Computed values

When 1,3-dimethylimidazol-2-ylidene adsorbed on bare TiN(100) (intact molecule, surface coverage 0.86 nm^-2) is calculated with vdW-DF2, the d$_{min}$(C_ads-Ti_surf) is 2.40 Å.